Computed values

## Li2 S4 Si1 Zn1 (space group I-42m, no. 121)
GGA-PBEsol results
ΔH_f: -1.0 eV atom⁻¹